Simulation summary

Within PBEsol, MgCd₂SeTe₂ in P3m1, No. 156 is found to have a bulk modulus B of 42 GPa. the hafnium tungsten nitride HfWN₂ in P6̄m2, No. 187 was studied in PET-OMAD-S (machine-learned potential), where its bulk modulus B equals 291 GPa.